Computed values

| formula | space group | case | method | remark | result |
|---|---|---|---|---|---|
| GeSiO4 | Cmmm | - | GAM | - | average volume per atom 9 Å3/atom |
| FrAu2CuSe2 | C2/m | -1% uniaxial strain along [010] | HSE06 | - | calculated VBM–CBM gap 2.2 eV |
| Ti2CuAl8 | P4/mmm | - | PBEsol | - | heat of formation -0.3 eV per atom |
| YCsSe2 | R3m | - | PBEsol | - | C33 78.41 GPa; C44 19.76 GPa; VRH Poisson's ratio 0.259; polycrystalline longitudinal sound velocity 3.605 km s⁻¹; isotropic aggregate V_S 2.057 km s⁻¹; Debye temperature from elastic constants 216.2 K |
| MgNiP | P4/nmm | - | HSE06 | doubtful: it includes the strain energy of another functional's geometry | heat of formation -0.6 eV per atom |
| alpha-oxygen (O) | - | 6 GPa | rev-vdW-DF2 | - | highest spin moment of any atom 0.814 Bohr magnetons |
| GeSn3O8 | C2/m | on the lattice of HfSn3O8 | HSE06 | - | calculated direct gap E_g,dir 1.968 eV |
| La2SrBaF10 | C2 | - | r²SCAN | - | mass per unit volume 5.204 g/cm^3; nearest-neighbor distance averaged over all atoms 2.443 Å; a 4.453 Å; unit-cell edge length b 16.51 Å; c 6.022 Å; β (conventional cell) 92.69 ° |
| Ca4AsSbO | I4mm | +0.8% biaxial strain in the (100) plane | LDA | - | E(ε) − E(0) 1.149 meV per atom; ⟨σ_∥⟩ (tension positive) 0.983 GPa |
| Zn5Ti | Cmmm | at the lattice parameters of HfZn5 | r²SCAN | - | electronic density of states near the Fermi level (within about 0.2 eV) 0.461 states/eV per atom |
| Hf2TiRu3Fe3Pb3 | Imm2 | - | SevenNet-0 (machine-learned potential) | - | lowest zone-centre optic mode frequency (negative when imaginary) -66.06 1/cm |
| Mg2AgPtSb2 | P-4m2 | - | LDA | - | electronic density of states near the Fermi level (within about 0.4 eV) 0.240 states/eV per atom; E_mix (ref. MgPtSb and MgAgSb, both F-43m) -12.39 meV per atom |